First-principles data

formula; symmetry; system; theory; formation enthalpy [eV atom⁻¹]
monoclinic ordered WS1.25Se0.75; Pm; Pm order with 25% unlike pairs; PET-OMAD-S+D3(BJ) (machine-learned potential); -0.9